DFT results

compound & space group & system & functional & result & experimental value \\
\hline
MgAu$_2$O$_4$ & C2/c, #15 & neutral $\mathrm{Au_{Mg}}$ defect, 28-atom host supercell & HLE17 & net spin moment of the cell 0.996 μB; largest spin moment on one atom 0.421 μB & - \\
Zn$_2$SiO$_4$ & I$\bar{4}$2m, #121 & - & BEEF-vdW & hole mass (harmonic mean over directions) 2.015 m_e; shear modulus (Hill average) 37.55 GPa; Young's modulus (Hill average) 100.1 GPa; elastic constant C11 132.6 GPa; elastic constant C12 76.49 GPa & - \\
SrTaNO$_2$ & P4mm, #99 & $\mathrm{P_{N}}$ defect, 1 out of 6 & HSE06 & calculated widest gap near the Fermi level 2.455 eV; calculated gap between filled and empty levels 2.455 eV & undoped SrTaNO2 (perovskite, I4/mcm): optical gap = 2.2 eV (diffuse reflectance) \\
IrPtPd$_2$Ge$_4$ & Pm, #6 & - & mBEEF & density of states within about 0.4 eV of the Fermi level 0.287 states/eV per atom & - \\
Zr$_2$PtGe & - & thin (010)-oriented layer, about 8 Å thick, orientation given in the ordered crystal's axes, with palladium in place of the outermost platinum & HSE06 & work function 3.63 eV & - \\
Sc$_2$AgGa$_2$ & C2/m, #12 & - & r2SCAN & lattice constant a 10.34 Å; lattice constant b 4.247 Å; lattice constant c 9.777 Å & - \\
BiSF(11$\bar{2}$0) surface & P6$_3$mc, #186 & film thickness 8.1 Å & r2SCAN+rVV10 & electron affinity 3.52 eV & - \\
In5P3Sb2 & C2 & neutral In vacancy (site 3 of 3), 40-atom cell & r2SCAN & mean outward shift of the defect site's first shell of neighbours -0.262 Å; largest shift of a host atom 0.634 Å & - \\